Simulation summary

r2SCAN+U+rVV10 gives K2CrCl4 (P21/c) a net magnetic moment μ of 0.00 μ_B/atom.

r2SCAN+rVV10 predicts that rhombohedral thallous sulfide (Tl2S) (R-3m) has a net magnetic moment μ of 0.00 μ_B/atom.

r2SCAN+U gives cubic Rb2CaVF6 (Fm-3m) (remark: the magnetic order is undecided) a max. atomic moment of 2.27 μ_B, a net magnetization of 0.22 T and a magnetic energy difference ΔE = E_other − EFM (lowest-energy other order) of 0.0 meV per magnetic atom.

PBE gives cubic LaRh (Fm-3m) a heat of formation of -0.59 eV per atom. Measurements on LaRh (Cmcm) find a formation enthalpy of -113 kJ/mol (298 K, high temperature calorimetry).

HSE06 predicts that orthorhombic Ba8(O2)9 (Fmmm) has a calculated E_gap of 1.04 eV.

r2SCAN gives monoclinic Ga3Al2SbAs4 (C2) a ρ_calc of 4.74 g/cm^3, an energy relative to competing phases of 32 meV per atom and a cohesive energy of 3.42 eV per atom.

r2SCAN predicts that orthorhombic YMnIn (Cmcm) has a heat of formation of -0.38 eV per atom.

r2SCAN gives LaMn3Ni2 (P6/mmm) a volume per atom of 16.8 Å³ per atom.

vdW-DF-cx gives monoclinic Tl2PbSb2O5 (Cm) (NSP calculation) a volume per atom of 21.3 Å³ per atom.

PBE predicts that tetragonal RbPdPS4 (I4/mcm) has a heat of formation of -0.67 eV per atom.

r2SCAN gives rhombohedral Lu2B3 (R-3m) a shear elastic modulus of 80 GPa and a Young's modulus of 201 GPa.

r2SCAN+rVV10 gives B2O3 (P63/mcm) (no spin) a heat of formation of -2.52 eV per atom. In the lab, B2O3 (hexagonal, P3121) shows a formation enthalpy of -1272.8 kJ/mol (298 K).